DFT results

Compound & System & Functional & Remark & Result \\
\hline
gas-phase reaction WF6 + SiCl(OSiH3)3 → WClF5 + SiF(OSiH3)3 & second reactant: a molecular model of a chloride; surface modeled: silica & transition-state theory with Eckart tunneling on PW6B95-D3(BJ)//ωB97X-D3(BJ) & not checked against measurements & log10(k∞/cm³ molecule⁻¹ s⁻¹) at 100 °C -32.6; log10(k∞/cm³ molecule⁻¹ s⁻¹) at 200 °C -29.2; log10(k∞/cm³ molecule⁻¹ s⁻¹) at 300 °C -27.0; log10(k∞/cm³ molecule⁻¹ s⁻¹) at 400 °C -25.3 \\
the gas-phase reaction cyclo[CH(CH3)CH2CH2CH2CH2] → cyclo[CH(CH3)CH2CH2CHCH] + H2 & - & r2SCAN+rVV10//PBE0-D3(BJ) & not checked against measurements & enthalpy change for the reaction at 298 K 117.6 kJ/mol \\